Mo(110), with half a layer of O in threefold hollows (2×1), reaction aniline → NHPh* + H* (by N-H scission, on the surface's metal atoms), 1.12 nm² cell, gas at 10 Pa; transition-state theory on optB88-vdW//r²SCAN+rVV10 (remark: r2SCAN+rVV10 missed its lab check on sticking probabilities); activation energy for reaction out of the adsorbed state from the Arrhenius equation at 250 °C: 1.03 eV; decadic logarithm of the rate coefficient in s⁻¹ for reaction out of the adsorbed state at 250 °C: 2.8; decadic logarithm of the reverse reaction rate constant, k in s⁻¹, at 250 °C: 0.2; log10 of the reaction probability at 250 °C: -3.3
bare amorphous InGaZnO4 substrate, surface In atom (bonded to 4 O, and to Cl of the adsorbate; 1.1 Å below the adsorbate-free surface's top heavy atom) beside intact adsorbed Si2Cl6, 0.86 nm⁻² coverage; HSE06 ΔSCF on r²SCAN+rVV10 geometries (remark: its lab check passed, but had no case like this; one small patch, and a learned potential made the glass; its calibration, in a metal, may not carry over; at best metastable, as a reacted form is lower); In 3d5/2 core ionization energy (relative to the vacuum level of the surface with no adsorbate, calibrated using one experimental peak): 450.98 eV